- clean Mo(110), intact adsorbed Ti(NMe2)4, coverage 0.89 per nm²: r2SCAN on r2SCAN+rVV10 geometries post-adsorption work function φ 3.04 eV